Calculated properties

r²SCAN+rVV10//rev-vdW-DF2 run on (CH3)3CNH2* dissociation to CH3C(CH2)(CH3)NH2* + H* on O/Mo(110) with 10.7 O atoms/nm², 1.12 nm² cell (remark: the same calculation in rev-vdW-DF2 missed its lab check on clean surfaces' barriers; the layer has a lower arrangement that the search missed; the layer rearranges into a higher form than its reference, and a lower one may exist) finished: transition-state energy relative to the adsorbed reactant = 1.01 eV, transition-state destabilisation relative to the clean surface, both energies referenced to the gas (positive = less stable) = 0.30 eV
rev-vdW-DF2 run on the reaction Rh(EtCp)(chd)* → Rh(chd)* + (EtCp)* on Rh(211) precovered with 7.9 O per nm², 1.78 nm² cell, chd: 1,3-cyclohexadiene (remark: this method missed its lab check on clean surfaces' barriers; the layer rearranges into a higher form than its reference, and a lower one may exist; an adsorbate's ring lies on the surface, and has nearly left its metal; a lower path may have been missed) finished: transition-state energy relative to the adsorbed reactant = 0.63 eV
RPBE//rev-vdW-DF2 run on cyclo[C(O)CCCHCHCH]* → CCCHCHCHCO* on Ir(100) finished: transition-state energy relative to the adsorbed reactant = 0.70 eV
optB88-vdW//rev-vdW-DF2 run on dissociation of BHN(C(CH3)(NCH3))(CH3)* into Me-amd* and BH* on Ru(10-11), Me-amd: N,N'-dimethylacetamidinate (remark: the same calculation in rev-vdW-DF2 missed its lab check) finished: transition-state energy relative to the adsorbed reactant = 1.00 eV